We ran rVV10 on germanium telluride (space group F-43m) and found that its E_form is 0.2 eV per atom. When GeTe (R3m) is measured, the formation enthalpy is -33.4 kJ/mol (298 K).
We ran PBEsol on LiMnRhO4 (space group Imma) (uniaxial strain ε = +1% along [100]) and found that its length of lattice vector a is 5.774 Å, its unit-cell parameter b is 6.066 Å, its unit cell dimension c is 8.143 Å, its crystal density is 5.328 g/cm3, its mean nearest-neighbour distance is 1.929 Å and its shortest bond length from Mn to its first coordination sphere is 1.895 Å.
When HgZnSe2 (space group R3m) ((11-20) in-plane biaxial strain of +2.4%) is calculated with PET-MAD-S 1.6 (machine-learned potential), the strain-induced change in total energy is 8.746 meV atom⁻¹ and the average in-plane stress (tensile positive) is 2.172 GPa.
We ran MACE-MPA-0+D3(BJ) (machine-learned potential) on tetragonal bismuth oxychloride (uniaxial strain ε = +3% along [110]) and found that its lowest ω_opt(Γ) (< 0 if imaginary) is 63.39 cm-1.
We ran MACE-MPA-0 (machine-learned potential) on TmAgGe (space group P-62m) ((0001) in-plane biaxial strain of -1.5%) and found that its volume per atom is 20 Å³/atom.
We ran PET-MAD-S 1.6 (machine-learned potential) on B2NP (space group R3m) (uniaxial strain ε = +2.4% along [0001]) and found that its lowest ω_opt(Γ) (< 0 if imaginary) is 313.1 cm-1.
When In4P3As (space group Cm) ((001) in-plane biaxial strain of +1%) is calculated with PBEsol (remark: doubtful: the gap is so narrow that the bands may be inverted), the conduction-band effective mass is 0.03 m₀.
We ran PBE on NbMo (space group Cmmm) ((100) in-plane biaxial strain of +1.5%) (remark: without LO-TO splitting) and found that its highest Γ-point phonon frequency is 227 cm-1.
We ran r2SCAN+D3(BJ) on PbHgSe2 (space group P3m1) and found that its volume per atom is 32 Å³/atom.
When Sr2ZrTiO6 (space group Fm-3m) is calculated with r²SCAN, the length of lattice vector a is 8.058 Å, the crystal density is 5.209 g/cm3, the mean nearest-neighbour distance is 2.146 Å, the shortest bond length from Ti to its first coordination sphere is 1.956 Å and the d_max from Ti to its first coordination shell is 1.956 Å.
We ran SevenNet-l3i5 (machine-learned potential) on Hf4CrCN4 (space group R3m) and found that its lowest ω_opt(Γ) (< 0 if imaginary) is 54.18 cm-1.
When BaNi2GeSi (space group I4mm) is calculated with LDA, the volume per atom is 18 Å³/atom.
We ran MACE-MPA-0 (machine-learned potential) on MnFeSi4 (space group I422) and found that its lowest ω_opt(Γ) (< 0 if imaginary) is 118.2 cm-1.
When Al2InN3 (space group Immm) is calculated with PBEsol, the calculated energy gap is 2.3 eV.
We ran LDA on BaCa2Sb2 (space group P-3m1) and found that its conduction-band effective mass is 0.48 m₀.
When PbSnO2 (space group P4mm) (+1% uniaxial strain along [110]) is calculated with rev-vdW-DF2, the mean lateral strain ε_lat is -0.286 %.